Simulation summary

formula & space group & theory & result \\
\hline
SnInSe & P$\bar{3}$m1, trigonal & r2SCAN+rVV10 & mean Bader effective charge Q$_{B}$ of In 0.85 e; mean Bader effective charge Q$_{B}$ of Sn -0.07 e; mean Bader effective charge Q$_{B}$ of Se -0.78 e \\
HfNa$_{2}$Te$_{3}$ & C2/m, monoclinic & r2SCAN+rVV10 & ⟨V$_{Bader}$⟩(Na) 9.9 Å^3; ⟨V$_{Bader}$⟩(Hf) 15.2 Å^3; ⟨V$_{Bader}$⟩(Te) 46.7 Å^3 \\
Pu$_{2}$FeBaN$_{4}$ & Cmcm, orthorhombic & r2SCAN & intraband plasma frequency 0.55 eV; v$_{F}$,rms 0.58 ×10⁵ m/s; electrical resistivity times electron MFP 104 ×10⁻¹⁶ Ω m²; minimum plasma energy ħω_p 0.25 eV; largest intraband plasma frequency 0.72 eV; product of resistivity and electron mean free path along the most favourable axis 63.4 ×10⁻¹⁶ Ω m² \\
HfSb & P63/mmc & r2SCAN & occupation n_5d per Hf atom 3.1; mean energy of the filled hafnium 5d states measured from the Fermi level -2.86 eV; occupation n_5s per Sb atom 1.5; mean energy of the filled antimony 5s states measured from the Fermi level -10.36 eV; occupation n_5p per Sb atom 3.7; mean energy of the filled antimony 5p states measured from the Fermi level -3.63 eV \\
Tl6SnCl8 & R-3 & r2SCAN+rVV10 & theoretical minimum direct band gap with spin-orbit coupling 2.86 eV \\
monoclinic Li$_{2}$V$_{2}$P$_{3}$O$_{12}$ & - & r2SCAN+U & mean Bader effective charge Q$_{B}$ of Li 0.91 e; mean Bader effective charge Q$_{B}$ of V 2.21 e; mean Bader effective charge Q$_{B}$ of P 3.91 e; mean Bader effective charge Q$_{B}$ of O -1.50 e \\
PdV$_{3}$N & Pm$\bar{3}$m, cubic & r2SCAN & B$_{0}$ 207 GPa \\
FeCaBaF$_{7}$ & P2$_{1}$/c, monoclinic & r2SCAN+U & EFG V$_{zz}$ (Ba) 6.63 ×10²¹ V/m²; η$_{Q}$(Ba) 0.48; magnitude of the Ba quadrupole coupling constant 37.9 MHz; highest Ba NQR frequency 19.6 MHz; EFG V$_{zz}$ (Ca) 2.51 ×10²¹ V/m²; η$_{Q}$(Ca) 0.43 \\